Calculated properties

When the reaction Ru(CH3)Cp(CO)2* → Ru(CH3)(CO)2* + (Cp)* on Ru(0001) is calculated with rev-vdW-DF2 (remark: this method puts whole depositions too far uphill), the reaction energy E_rxn, non-interacting separate adsorbates is -0.98 eV.